We ran SCAN+rVV10 on B1 C1 Nb1 Zr1 (No. 123) and found that its mean density of states in a window of roughly ±0.2 eV centred on EF is 0.206 states/eV per atom and its avg. Fermi velocity vF is 4.564 10⁵ m/s.
When Cd5 S4 Se2 Zn1 (No. 8) is calculated with PBEsol, the hole effective mass (harmonic mean over directions) is 0.277 mₑ, the Hill shear modulus is 18.17 GPa, the VRH Young's modulus is 49.48 GPa, the Voigt-Reuss-Hill Poisson ratio ν_VRH is 0.361 and the polycrystalline P-wave velocity is 4.054 km s⁻¹.
We ran MS1 on C3 Ca3 Se1 (No. 65) and found that its hole effective mass (harmonic mean over directions) is 0.891 mₑ.
When Cu1 I1 K2 (No. 63) is calculated with PBEsol, the Hill shear modulus is 6.28 GPa, the VRH Young's modulus is 15.43 GPa, the Voigt-Reuss-Hill Poisson ratio ν_VRH is 0.229, the polycrystalline P-wave velocity is 2.474 km s⁻¹, the polycrystalline transverse sound velocity is 1.466 km s⁻¹ and the Debye temperature from elastic constants is 143.6 K.
When BeMg4SSe4 (R3m) is calculated with PET-OMat-S (machine-learned potential), the formation energy per atom is -1.14 eV per atom.
We ran vdW-DF on Al2 Cu1 Pt1 (No. 119) and found that its formation energy per atom is -0.58 eV per atom.
When As1 Pd1 Sb1 (No. 31) is calculated with HISS, the average volume per atom is 20.7 Å³/atom.
When Au5 Er1 (No. 216) is calculated with HSEsol, the mean density of states in a window of roughly ±0.2 eV centred on EF is 0.484 states/eV per atom, the DOS spin polarization near EF is 0.09 % and the largest on-site spin moment is 3.041 μB.
When F6 Sr1 Th1 (No. 148) is calculated with r²SCAN, the electron effective mass is 0.67 mₑ.
When C2INO (P-1) is calculated with rVV10, the electron effective mass is 3.81 mₑ.
When Co1 Mn1 Ni1 Pt1 (No. 47) (+1.5% biaxial (001) strain at constant perpendicular cell length) is calculated with HSE06 (remark: without LO-TO splitting), the top zone-centre optical mode is 238 cm-1.
We ran PBEsol0 on zinc-blende ZnO ([001] axis strained uniaxially by +2.4%) and found that its lowest zone-centre optic mode frequency (negative when imaginary) is 398.5 cm-1.
When Se5 Sn1 Zn4 (No. 119) is calculated with TPSSh, the computed energy gap is 1.37 eV.
When Ba4 P1 Sn1 (No. 123) is calculated with PBEsol, the formation energy per atom is -0.72 eV per atom.
We ran rVV10 on Ga2 In2 S1 Te3 (No. 156) and found that its formation energy per atom is -0.37 eV per atom.
We ran HSE06 on Sr3VBiO8 (R3m) (remark: without LO-TO splitting) and found that its top zone-centre optical mode is 875 cm-1.